Calculated properties

| crystal | space group | theory | remark | result |
|---|---|---|---|---|
| trigonal GeBi4Se7 | P-3m1 | AM05 | - | calculated min. direct gap 0.387 eV |
| monoclinic Zn2Si2P3Sb | C2 | GGA-PBEsol | - | B0 81 GPa |
| orthorhombic Nb3VCr2Co2 | Cmmm | GGA-PBEsol | - | N(E) within ~0.4 eV of EF 0.963 states/eV per atom; arithmetic mean of the Voigt and Reuss shear moduli 55.00 GPa; modulus of elasticity (Hill average) 152.6 GPa; highest Gamma-point phonon wavenumber of the calculated cell 304.6 cm⁻¹; energy per atom referenced to the I4mm atomic arrangement -31.30 meV per atom; Poisson's ratio (Voigt–Reuss–Hill average) 0.387 |
| SrMgPF | P4/nmm | rev-vdW-DF2 | without LO-TO splitting | highest Γ-point phonon frequency 384 cm⁻¹ |
| orthorhombic IrNi5CuAg | Immm | MACE-MPA-0 (machine-learned potential) | - | formation energy per atom 0.16 eV per atom |
| hexagonal Sc3Pd2GaSn3 | P-6 | MACE-MPA-0 (machine-learned potential) | - | volume 20.3 Å³ per atom |
| trigonal CaMgCo2Si2 | P-3m1 | GGA-PBEsol | - | volume 15.8 Å³ per atom |
| Ir3Co4 | Immm | SevenNet-0 (machine-learned potential) | - | formation energy per atom 0.03 eV per atom |